Crystal, Space group, Case, Functional, Density of states N(E) averaged over approximately EF ± 0.4 eV [states/eV per atom]
ScPtGe, Pnma, -, DFT-PBEsol, 0.423
Ba2AgAu4Sb3, C222, "substitutional platinum impurity at the gold site (Pt_Au) (site 3 of 3), 1 of 12 replaced", r2SCAN+SOC, 0.297